HSE06 gives Gd5 O12 Y3 in C2, monoclinic a calculated least direct gap of 5.35 eV and a calculated band gap with spin-orbit coupling of 5.30 eV.